Calculated properties

With DFT-r2SCAN, we obtain for intermetallic In6Al7 (R-3m, No. 166) an intraband plasma frequency of 8.78 eV, a √⟨v_F²⟩ of 12.1 ×10⁵ m/s, a ρλ of 8.04 ×10⁻¹⁶ Ω m², a minimum plasma frequency of 8.55 eV, a maximum plasma frequency of 8.90 eV and a ρ0λ along the best axis of 7.92 ×10⁻¹⁶ Ω m².
Calculations on YRhF7 (yttrium rhodium fluoride) (P21/c, No. 14) with DFT-r2SCAN yield a bulk modulus of 55 GPa.
With r2SCAN+rVV10, we obtain for Cs3FTe (Pm-3m, No. 221) a number of electrons in occupied 5p states per Cs atom of 6.0, a centre of gravity of the occupied Cs 5p states with respect to the top of the valence band of -8.73 eV, a number of electrons in occupied 5s states per Te atom of 1.8, a centre of gravity of the occupied Te 5s states with respect to the top of the valence band of -8.87 eV, a number of electrons in occupied 5p states per Te atom of 5.3 and a centre of gravity of the occupied Te 5p states with respect to the top of the valence band of -0.43 eV.
With DFT-r2SCAN, we obtain for intermetallic FeNi2Rh (P4/mmm, No. 123) a magnetization of 1.35 T and a P(EF) of -30 %.
With DFT-r2SCAN, we obtain for As2C2Hf3Nb (P3m1, No. 156) a mean net atomic charge of Hf from Bader analysis of 1.84 e, a mean net atomic charge of Nb from Bader analysis of 1.51 e, a mean net atomic charge of C from Bader analysis of -2.13 e and a mean net atomic charge of As from Bader analysis of -1.38 e.
With DFT-r2SCAN, we obtain for intermetallic Ba3PdAu3 (Imm2, No. 44) an interband ε2 at 0.5 eV of 31, an interband ε2 at 0.75 eV of 27, an interband ε2 at 1 eV of 23, an interband ε2 at 1.25 eV of 13, an interband ε2 at 1.5 eV of 8.3 and an interband ε2 at 2 eV of 11.
With DFT-r2SCAN, we obtain for Ag2RhV2Se6 (silver rhodium vanadium selenide) (P-1, No. 2) a number of electrons in occupied 4p states per Se atom of 4.5 and a centre of gravity of the occupied Se 4p states with respect to the top of the valence band of -3.13 eV.
Calculations on FFeO3Se (P21/c, No. 14) with r2SCAN+U yield a magnetization M of 0.00 μ_B/atom.
With r2SCAN+rVV10, we obtain for CsCeZnS3 (cesium cerium zinc sulfide) (Cmcm, No. 63) an enthalpy of formation of -1.75 eV/atom.
Calculations on intermetallic ThCu2 (P6/mmm, No. 191) with DFT-r2SCAN yield a Cu quadrupolar coupling constant CQ (absolute value) of 45.6 MHz and a highest Cu NQR frequency of 22.8 MHz.
With r2SCAN + SOC, we obtain for NaSe2 (I-42d) a spin splitting ΔEVB of 0.00 meV and a spin splitting ΔCB of 2 meV.
Calculations on AgO5PaSi (C2/c, No. 15) with DFT-r2SCAN yield a theoretical smallest direct gap of 2.91 eV and a theoretical SOC-corrected band gap of 2.71 eV.